Calculated properties

Ag2SnAsTe4 in P2/m | r2SCAN+rVV10 | band center ε_5p − E_F of occupied Te states -3.11 eV
La6PtSe2S3 in C2/m | r2SCAN+rVV10 | band center ε_4p − E_F of occupied Se states -4.24 eV | S 3p electron count per atom (filled states) 4.5 | band center ε_3p − E_F of occupied S states -4.57 eV
La4Sb2AsS in P2/m | r2SCAN+rVV10 | band center ε_3p − E_F of occupied S states -4.31 eV
Y3AsTe2 in C2/m | r2SCAN+rVV10 | band center ε_5s − E_F of occupied Te states -12.67 eV | Te 5p electron count per atom (filled states) 4.6 | band center ε_5p − E_F of occupied Te states -4.32 eV